At the RPBE//r2SCAN+rVV10 level, the reaction O-H* + SiH3(NiPr2) → O-SiH3* + HNiPr2 (first ligand exchange) on hydroxylated wurtzite ZnO(0001), with 5.6 bridging OH per nm² (1.08 nm² cell) (remark: r2SCAN+rVV10 missed its lab check on barriers; a barrierless path may exist; a higher saddle may lie on the way; other bonds change too; the polar slab has an unscreened field) shows a transition-state energy relative to the adsorbed state of 0.48 eV.
At the optB86b-vdW on r2SCAN geometries level, substitutional Li on the Al site in cubic rhodium aluminide (RhAl) in Pm3̄m (rich limits set by the pure elements or spontaneous vacancies, ignoring other compounds) (remark: not checked against measurements; may not be converged with the cell's size) shows a heat of solution of bulk lithium at the Rh-rich limit of -1.61 eV and a heat of solution of bulk lithium at the Al-rich limit of 0.12 eV.